a V_Si-3H complex near the Si$_3$N$_4$/Si(001) interface (at a depth of 3.8 Å in the Si from interface 1) was studied in HSE06 (remark: one site in one model; not checked against measurements), where its total binding energy with respect to 3 isolated H atoms (positive = stable), with the charge state held at +1 equals 9.05 eV.

Within r2SCAN, a Ga vacancy with added 3 H near the interface of Al2O3 on As-terminated In0.5Ga0.5As(001) (5.4 Å inside the In$_{0.5}$Ga$_{0.5}$As from interface 1, where its top As-terminated (001) surface meets Al$_2$O$_3$) (remark: one site in one model; the defect moves or rebonds away from this site; not checked against measurements) is found to have a total binding energy with respect to 3 isolated H atoms (positive = stable), with the charge state held at +2 of 7.49 eV, a total binding energy with respect to 3 isolated H atoms (positive = stable), with the charge state held at +1 of 7.22 eV, a total binding energy with respect to 3 isolated H atoms (positive = stable), with the charge state held at 0 of 8.47 eV, a binding energy relative to 3 free H atoms (positive if bound), Fermi level at the VBM of In$_{0.5}$Ga$_{0.5}$As of 7.90 eV, an energy gained on binding 3 isolated hydrogen atoms, Fermi level at mid-gap of In$_{0.5}$Ga$_{0.5}$As of 8.00 eV and a binding energy vs. 3 free H atoms (bound if > 0), Fermi energy at the conduction-band minimum of In$_{0.5}$Ga$_{0.5}$As of 8.09 eV.